formula  symmetry  system  functional  remark  result
Si  -  Ca_i center, net spin 0 μB at charge +2 and 1 μB at charge +1  DD-r2SCAN  such values missed their lab check  Eem for electron capture at q = +2 (vertical, if radiative) 0.29 eV; optical ionization energy (vertical) for electron detrapping from charge +1 0.34 eV; vertical optical emission energy, defect to valence band, charge +1 before capture 0.81 eV; vertical hole photoionization energy of the defect in charge state +2 0.86 eV
monoclinic HfO2  P21/c  C on O's site, on the O site with 3 Hf neighbours at a mean 2.08 Å, net spin 1 μB at charge +3 and 0 μB at charge +2  r2SCAN meta-GGA  it has rearranged away from the named sites; one charge is never the lowest (negative U); the spin is unsure; such energies were too low in their lab check  Eem for electron capture at q = +3 (vertical, if radiative) 1.30 eV; optical ionization energy (vertical) for electron detrapping from charge +2 3.48 eV